Computed values

FeLiS2 [I41/amd] by DFT-PBEsol -> mass density 3.692 g/cm^3, mean nearest-neighbour distance 2.286 Å, unit cell dimension a 4.767 Å, lattice parameter c 10.05 Å, mean distance d_avg of the 6 nearest atoms from the S site 2.436 Å
ordered Zr3Mo0.5W0.5N6 [Cm], uniaxial strain ∥ [010]: +1.5% by DFT-HSE06 -> calculated band gap Eg 2.47 eV
C14H14Cl2N2OZn [P-1] by DFT (LDA) (remark: doubtful: it includes the strain energy of another functional's geometry) -> formation enthalpy -0.29 eV atom⁻¹
ordered Cs0.5K0.5Te0.5Se0.5 [P3m1] by PET-OMat-S (machine-learned potential) -> formation enthalpy -0.92 eV atom⁻¹